At the r2SCAN+rVV10 level, antipolar orthorhombic (Pbca) ZrO2 with Ge on 6.25% of the cation sites (clamped to the polar phase's (111) plane at +1% biaxial strain, in its own lowest orientation, one quasi-random Zr30Ge2O64 cell) shows an effective coordination number of Ge of 5.3, a mean bond length of Ge of 1.918 Å, an effective coordination number of Zr of 6.8, a mean bond length of Zr of 2.156 Å, an effective coordination number of O of 3.3 and a mean bond length of O of 2.134 Å.
According to DFT-r2SCAN, Si4O5N2/Si(001) interface with a nearby oxygen vacancy (within a-Si4O5N2, 2.7 Å beyond interface 2, first shell of 2 Si) (remark: one site in one model; shallow levels aren't counted) has a stable charge across the gap of Si of 0.00 e.
According to DFT-HSE06, a H interstitial adjacent to a Si atom occupying a Ga lattice site in 3C-GaP (energetically preferred configuration in each charge state) (remark: not checked against measurements) has a change in formation energy at a hydrostatic volume change of -1.5% (charge 0) of -20 meV, a change in formation energy at a hydrostatic volume change of +1.5% (charge 0) of 18 meV, a change in formation energy at -2% biaxial strain in the (001) plane in the most favourable orientation (charge 0) of -30 meV, a change in formation energy at +2% biaxial strain in the (001) plane in the most favourable orientation (charge 0) of 28 meV, a change in formation energy at -1% strain under uniaxial stress along [110] in the most favourable orientation (charge 0) of -17 meV and a change in formation energy at +1% strain under uniaxial stress along [110] in the most favourable orientation (charge 0) of -2 meV.
According to LDA + Kubo-Greenwood on PBEsol geometries, random vacancies on the Mo sublattice of AlMo3 [Pm-3n, No. 223] (Mo-site fraction 4%, overall site fraction 3.1/100, no phonons, direction-averaged) (remark: not checked against measurements) has a residual resistivity of 134 μΩ cm and a residual resistivity per defect concentration of 43 μΩ cm per % of sites.
According to rev-vdW-DF2, the CHCHCHCHCHC* → CHCHCHC* + C2H2* reaction on aluminum-terminated γ-TiAl(110) (remark: not checked against measurements) has a reaction energy (each species adsorbed separately) of -0.67 eV.
At the ωB97M-V//ωB97X-D3(BJ) level, gaseous Si(O)H2 (name: dihydridooxosilicon) shows a Si 3p share of the extra electron's orbital in the relaxed anion of 51 %, a O 2p share of the extra electron's orbital in the relaxed anion of 22 %, a Si 3s share of the extra electron's orbital in the relaxed anion of 12 %, a H 1s share of the extra electron's orbital in the relaxed anion of 8 %, a share of the extra electron's orbital in the relaxed anion that lies outside the free atoms' occupied shells of 7 % and a root-mean-square radius of the extra electron's orbital in the relaxed anion of 1.9 Å.
At the r2SCAN+rVV10 level, OH-covered bixbyite-type In2O3(111) with 3.4 nm⁻² bridge-bonded OH, after one-for-one Cl-for-OH exchange of 1.1 OH nm⁻² (1.78 nm² surface cell) (remark: from a provisional projection) shows a mean Cl-In ICOHP (added Cl bonded to 2 In) of -2.75 eV and a mean Cl-In bond order ICOBI (added Cl bonded to 2 In) of 0.38.
According to harmonic transition-state theory on r2SCAN+rVV10//rev-vdW-DF2, the decomposition of the WH adsorbate to W and H adatoms on tungsten (110) (remark: the same calculation in rev-vdW-DF2 missed its lab check on barriers) has a log10 of the forward rate constant in s⁻¹ (200 °C) of 12.5, a log10 of the forward rate constant in s⁻¹ (300 °C) of 12.6, a log10 of the forward rate constant in s⁻¹ (400 °C) of 12.7 and a log10 of the backward rate constant in s⁻¹ (300 °C, per site at unit coverages) of 9.6.
At the rev-vdW-DF2//r2SCAN+rVV10 level, the reaction H(g) → H(surface) on AlN(10-10) surface carrying 2.2 adsorbed hydrogen atoms per nm², with no adsorbates beforehand (0.93 nm² surface cell) (remark: not checked against measurements) shows a mean reaction energy (from zero up to this coverage) of -3.20 eV.
At the ωB97M(2)//PBE0-D3(BJ) level, the gas-phase reaction Sn(nPr)4 → SnH(nPr)3 + propene (remark: not checked against measurements) shows a reaction enthalpy at 298 K of 104.5 kJ/mol.
At the rev-vdW-DF2//r2SCAN+rVV10 level, the reaction Si2H5* → SiH2* + SiH3* (decomposition of an adsorbed fragment; the group's SiH3 moves to a surface Si atom that is three or more bonds from its site, and its Si atom bonds to a surface Si atom that is bonded to its site) at neighbouring atoms of two dimers in one row (Si-Si2H5 and Si-H) on otherwise clean Si(001)-2×1 (2.36 nm² cell) (remark: r2SCAN+rVV10 missed its lab check on barriers; a bare dimer is flat rather than buckled in some state; a spin crossing wasn't calculated; an unconfirmed saddle) shows an activation barrier of 0.91 eV and a reverse barrier of 1.54 eV.
According to HSE06 on r2SCAN geometries, a Zn atom (bonded to 4 O; to 5 O without the defect; 2.30 Å from the defect) at interstitial H (charge -1; as a hydroxyl; nearest metals Zn at 2.3 Å, Zn at 2.4 Å, Zn at 2.5 Å, In at 2.5 Å and Zn at 2.7 Å) in a-InGaZnO (In:Ga:Zn = 2:1:3) (remark: such values missed their lab check; a learned potential made the glass; it may ionize in a larger cell; metals trap two of the electrons, and in HSE06 such forms are almost never as stable as charge +1; includes a lasting rearrangement of the glass) has a quadrupole coupling C_Q of ⁶⁷Zn of 14.0 MHz.
According to scalar-relativistic r2SCAN, the isolated neutral K–Ti diatomic system (lowest-energy electronic state found) has an energy of the next electron configuration found above the lowest (1.2 Å apart) of 0.50 eV, an energy of the next electron configuration found above the lowest (1.3 Å apart) of 0.66 eV, an energy of the next electron configuration found above the lowest (1.4 Å apart) of 0.57 eV, an energy of the next electron configuration found above the lowest (1.5 Å apart) of 0.61 eV, an energy of the next electron configuration found above the lowest (1.6 Å apart) of 0.65 eV and an energy of the next electron configuration found above the lowest (1.8 Å apart) of 0.75 eV.
According to scalar-relativistic r2SCAN, the isolated neutral Na–Cl diatomic system (lowest electronic state found, positive when Cl carries the partial positive charge) has a dipole moment (0.4 Å apart) of -0.24 D, a dipole moment (0.45 Å apart) of -0.70 D, a dipole moment (0.5 Å apart) of -0.24 D, a dipole moment (0.6 Å apart) of -1.07 D, a dipole moment (0.7 Å apart) of -1.36 D and a dipole moment (0.8 Å apart) of -1.31 D.
At the r2SCAN+rVV10//rev-vdW-DF2 level, CN overlayer on Mo(111) (surface cell area 1.2 nm²) shows a mean formation energy per adsorbate (0.8 per nm², against CH4(g), NH3(g) and H2(g)) of 0.76 eV, a mean formation energy per adsorbate (3.3 per nm², against CH4(g), NH3(g) and H2(g)) of 0.63 eV, a mean formation energy per adsorbate (5.8 per nm², against CH4(g), NH3(g) and H2(g)) of 0.87 eV, a mean formation energy per adsorbate (7.5 per nm², against CH4(g), NH3(g) and H2(g)) of 1.02 eV and a mean formation energy per adsorbate (9.2 per nm², against CH4(g), NH3(g) and H2(g)) of 1.38 eV.
At the rev-vdW-DF2 on r2SCAN+rVV10 geometries level, the reaction Si-N + HCl → Si-Cl + H-N of one molecule with one Si-N bond in a-SiOCN containing 11 at.% H (Si40O40N18C10H14 cell) (one bond picked for low TS energy, r = 1.69 Å, attacked Si coordination: 2 O + 2 N, leaving N coordination: 1 H + 2 Si (117°, 135° to the bond)) (remark: not checked against measurements; the glass is a bond-switching model) shows an energy of the molecule beside the bond before it reacts (relative to the free gas and the empty glass) of -0.55 eV.